DFT results

F at the Σ5 (310)[001] symmetric tilt grain boundary in fcc Rh, one solute atom per 0.91 nm² by RPBE (remark: only its sign in r2SCAN was checked against measurements) -> Rice-Wang change in the work of separation per solute atom (negative if embrittling) (solute at its most stable site on either fracture surface) -2.69 eV
charge-compensated Ba-doped tetragonal HfO2 (P42/nmc) with Ba on 3.12% of cation sites and vacancies on 1.56% of O sites, +2% biaxial strain relative to the polar phase's (111) plane, lowest-energy orientation for this phase, one Hf31BaO63 SQS cell by r2SCAN+rVV10 (remark: the tetragonal cell is distorted, and is tetragonal only on average) -> volume per cation site 33.80 Å³, mean in-plane stress (positive if tensile) 5.0 GPa